1. Sr2ZrVO6 [P4/mmm, No. 123], biaxially strained by +1.5% in the (001) plane: PBEsol DOS(EF) 0.266 states/eV per atom, spin polarization near the Fermi level 99.98 %, maximum local spin moment 0.926 μB
2. WMoO4 [Cmmm]: RPBE DOS(EF) 0.304 states/eV per atom
3. monostrontium ruthenate [Cmcm, No. 63], under 5 GPa: LDA (remark: doubtful: the k-mesh, or the interpolation on it, may be too coarse) DOS(EF) 0.425 states/eV per atom
4. Ti3Hg [Pm-3m, No. 221]: PBEsol DOS(EF) 1.149 states/eV per atom
5. PtNiGeSi [P21, No. 4], biaxially strained by +1% in the (100) plane: WC DOS(EF) 0.414 states/eV per atom
6. Mn4Co4CN [P4/mmm], at 1.5 GPa: PBE DOS(EF) 1.038 states/eV per atom, spin polarization near the Fermi level -32.04 %, maximum local spin moment 2.069 μB
7. Ir2TlPb2 [P-3m1, No. 164], uniaxial strain ε = +2.4% along [0001]: RPBE DOS(EF) 0.332 states/eV per atom
8. BaSrNb2O6 [P4/mmm, No. 123], biaxially strained by -0.75% in the (001) plane: PBEsol DOS(EF) 0.254 states/eV per atom, half-trace of the in-plane stress tensor (compression negative) -2.936 GPa
9. simple cubic elemental bismuth, under 0.5 GPa: WC DOS(EF) 0.556 states/eV per atom, average vF 17.09 10⁵ m/s, modulus of rigidity (Hill average) 19.57 GPa, VRH Young's modulus 52.57 GPa, elastic stiffness constant C11 143.5 GPa, elastic stiffness constant C12 12.06 GPa [experimental value: Bi (A7, R-3m) at ambient pressure: shear modulus = 12.75 GPa (298 K); Bi (rhomboedrisch, R-3m) at ambient pressure: Young's modulus = 33 GPa]
10. VN [P4/nmm], at 2 GPa: LDA (VWN) DOS(EF) 0.775 states/eV per atom, average vF 4.528 10⁵ m/s
11. TaC [P-6m2], on the lattice of WC: r2SCAN DOS(EF) 0.648 states/eV per atom, average vF 4.550 10⁵ m/s
12. Al2NAs [P3m1, No. 156], in the unit cell of Al2NP: r2SCAN+D3(BJ) DOS(EF) 0.104 states/eV per atom
13. HfZrCSe [R3m, No. 160], (0001) in-plane biaxial strain of +2.4%, no out-of-plane cell relaxation: WC (remark: doubtful: the smearing may have much effect on the result) DOS(EF) 0.227 states/eV per atom
14. ZrSiGeC [R3m]: PBE DOS(EF) 0.302 states/eV per atom, average vF 4.867 10⁵ m/s
15. tetragonal BaNi2As2 [I4/mmm]: r2SCAN DOS(EF) 0.721 states/eV per atom
16. VSSe [P3m1]: AM05 (remark: doubtful) DOS(EF) 0.839 states/eV per atom, maximum local spin moment 0.000 μB
17. TiPO3, sheet: PBEsol DOS(EF) 0.323 states/eV per atom, spin polarization near the Fermi level -66.03 %, maximum local spin moment 0.596 μB
18. PbRu2SnO6 [P4/mmm, No. 123]: BLYP (remark: doubtful) DOS(EF) 0.445 states/eV per atom, maximum local spin moment 1.172 μB
19. cubic perovskite SrNbO3 [Pm-3m], +2.4% biaxial strain in the (001) plane, other dimensions held: WC (remark: doubtful: the k-mesh, or the interpolation on it, may be too coarse) DOS(EF) 0.268 states/eV per atom
20. ordered Si0.5Sn0.5 [P3m1, No. 156]: PBE DOS(EF) 0.183 states/eV per atom
21. Ga2HgSn [Cm, No. 8]: vdW-DF2 DOS(EF) 0.426 states/eV per atom
22. La3ScAg4 [Im-3m, No. 229]: MS2 DOS(EF) 0.844 states/eV per atom
23. TaTiSi2 [R-3m, No. 166]: PBEsol DOS(EF) 0.649 states/eV per atom, average vF 4.705 10⁵ m/s
24. gamma′-Fe4C: r2SCAN DOS(EF) 0.697 states/eV per atom, spin polarization near the Fermi level -65.01 %, maximum local spin moment 3.200 μB